DFT results

Within DFT (LDA), In2SbP [P-4m2] is found to have an energy of mixing from InP and InSb in the F-43m structure of 49.22 meV/atom.